We ran hybrid DFT (HSE06) on the S-decorated V_O near the interface between the (100) face of orthorhombic Hf₀.₅Zr₀.₅O₂ and amorphous SiO₂ (0.7 Å from interface 1, on the orthorhombic Hf₀.₅Zr₀.₅O₂ side) (remark: one site in one model; this method missed its lab check) and found that its 33S isotropic hyperfine interaction at the main spin-bearing atom, charge state +3 is 58.1 MHz.